magnesium tin chloride (Mg2SnCl6) (P-31m) / the Bethe-Salpeter equation (on r2SCAN's bands) / binding energy of the lowest singlet exciton by the Bethe-Salpeter equation: 0.805 eV / height of the first bright exciton above the lowest singlet: 0.000 meV / total oscillator strength of the first bright exciton: 0.48 per nm³ / best-polarised oscillator strength of the first bright exciton: 1.4 per nm³ / height of the lowest singlet exciton above the lowest triplet: 1104.2 meV